DFT results

Calculations on a (100)-oriented tetragonal YFe2Si2 surface (I4/mmm) (film 5.9 angstroms in thickness) with DFT (PBEsol) (remark: doubtful) yield a DOS near EF (about ±0.2 eV) of 1.200 states/eV per atom.

With DFT-LDA, we obtain for the (100) surface of AlPS4 (I-4) (5.5 Å film) an electron affinity χ of 3.56 eV.

With r2SCAN meta-GGA, we obtain for a (110)-oriented tetragonal ZrTi3VN5 surface (I4mm) (film 6.5 angstroms in thickness) (remark: doubtful) a spin polarisation in the vicinity of the Fermi level of -8.44 %.

Calculations on the (010) surface of Mo2GeSi3 (Amm2) (9.1 Å film) with DFT (PBE) yield an E_vac − EF of 4.19 eV.

With DFT (PBE), we obtain for orthorhombic ordered TaSi0.5Ge0.5 (Imm2) a unit-cell parameter a of 3.231 Å, a b-axis lattice constant of 8.082 Å and a unit-cell parameter c of 5.077 Å.

Calculations on orthorhombic Ga2AlPAs2 (Imm2) with DFT (PBEsol) yield a mh* (harmonic average over directions) of 0.149 mₑ.

With r2SCAN meta-GGA, we obtain for a (100)-oriented FeB-type titanium monosilicide surface (Pnma) (film 6.5 angstroms in thickness) an average nearest-neighbor distance of 2.436 Å, a separation of the film's two opposite outermost atomic planes of 4.819 Å and a smallest interatomic separation of 2.365 Å.

With DFT (PBEsol), we obtain for tetragonal K4PtNiH4 (P4/mmm) a unit-cell parameter a of 4.024 Å, a unit-cell parameter c of 11.98 Å, a calculated density of 3.546 g/cm³, an average nearest-neighbor distance of 2.075 Å and a smallest interatomic separation of 1.564 Å.